DFT results

1. β-silicon nitride (P6$_3$/m), carbon-for-silicon substitution paired with a germanium-for-silicon substitution, charge -1, spin 1/2, about C1 symmetry, nucleus: Si with 4 N at 1.73 to 1.77 Å, 2.99 Å from the atom with the most spin: DD-PBE0 on HSE06 geometries net spin on the atom (in its Voronoi cell) 0.022 electrons
2. hafnon (hafnium silicate), fluorine-for-oxygen substitution paired with a titanium-for-hafnium substitution, charge -1, spin 1, about Cs symmetry, nucleus: O with 1 Si at 1.60 Å, 1 Hf at 2.17 Å and 1 Ti at 2.19 Å, 2.19 Å from the atom with the most spin, mean of 2 alike: hybrid DFT (HSE06) isotropic ¹⁷O hyperfine coupling a 3.13 MHz, axial ¹⁷O hyperfine coupling b (A∥ = a + 2b) 0.44 MHz, quadrupole coupling eQVzz/h of ¹⁷O -2.74 MHz, field-gradient asymmetry η 0.86, net spin on the atom (in its Voronoi cell) 0.026 electrons, net s spin on the atom (in its PAW sphere) -0.001 electrons